DFT results

Calculations on neutral Nb_Mo in Ta₆NbMo intermetallic (space group Cmmm, no. 65) (32-atom supercell) with HSE06 yield a DOS near E_F (about ±0.4 eV) of 1.035 states/eV per atom. With optB88-vdW, we obtain for ScTi₄Rh₅ intermetallic (space group P4/mmm, no. 123) a DOS near E_F (about ±0.4 eV) of 1.112 states/eV per atom. Calculations on scandium zirconium nitride (Sc₃ZrN₄) (space group Cmmm, no. 65) with TM yield a DOS near E_F (about ±0.4 eV) of 0.160 states/eV per atom. With HISS, we obtain for TaNb₂W₄Mo intermetallic (space group Pmmm, no. 47) a DOS near E_F (about ±0.4 eV) of 0.447 states/eV per atom. With PBEsol, we obtain for Mn substituting for Co in HfCo2Al5 (space group I4/mmm) (1 in 8) a DOS near E_F (about ±0.4 eV) of 0.488 states/eV per atom, a degree of spin polarisation around E_F of -11.76 %, a net spin magnetization integrated over the cell of 2.885 Bohr magnetons and a maximum local spin moment of 2.212 Bohr magnetons. Calculations on GeSi₄C₂ (space group Cm, no. 8) with AM05 yield a DOS near E_F (about ±0.4 eV) of 0.188 states/eV per atom. Calculations on Ti3Cu4Al (space group Pmm2) with HSE06 yield a DOS near E_F (about ±0.4 eV) of 0.426 states/eV per atom. With PBEsol, we obtain for ZrTaIr₆ intermetallic (space group P4/mmm, no. 123) a DOS near E_F (about ±0.4 eV) of 0.556 states/eV per atom. Calculations on TiV3O8 (space group Immm) with PBEsol yield a DOS near E_F (about ±0.4 eV) of 0.497 states/eV per atom, a degree of spin polarisation around E_F of 76.02 %, a maximum local spin moment of 0.994 Bohr magnetons and a ΔE_mix vs. Pnnm VO₂ and Pnnm TiO₂ of 17.99 meV atom⁻¹. With HSE06, we obtain for Ti₃WRu₄ intermetallic (space group R-3m, no. 166) a DOS near E_F (about ±0.4 eV) of 0.658 states/eV per atom. With optB88-vdW, we obtain for 4Hb-TaS2 (space group P63/mmc) a DOS near E_F (about ±0.4 eV) of 0.530 states/eV per atom. Calculations on palladium fluoride (PdF₅) (space group C2/c, no. 15) with vdW-DF3-opt1 yield a DOS near E_F (about ±0.4 eV) of 0.884 states/eV per atom. With r2SCAN, we obtain for Al_Sn (next to 1 Ge and 3 Sn) in tin germanide (Sn₅Ge₇) (space group P3, no. 143) (1/15 substitution) a DOS near E_F (about ±0.4 eV) of 0.123 states/eV per atom. Calculations on neutral Vac_Co in CoAl₃ intermetallic (space group P-3m1, no. 164) (36-atom supercell) with HSE06 (remark: doubtful: the run may have ended in a false, metastable or unconverged electronic or spin state) yield a DOS near E_F (about ±0.4 eV) of 0.319 states/eV per atom, a degree of spin polarisation around E_F of -3.06 %, a net spin magnetization integrated over the cell of 9.404 Bohr magnetons and a maximum local spin moment of 1.719 Bohr magnetons. With HISS, we obtain for Pd₂AgCu₅ intermetallic (space group I4/mmm, no. 139) a DOS near E_F (about ±0.4 eV) of 0.211 states/eV per atom. With PBEsol, we obtain for Mg₃Y₃AgCuZn (space group P3, no. 143) a DOS near E_F (about ±0.4 eV) of 0.852 states/eV per atom.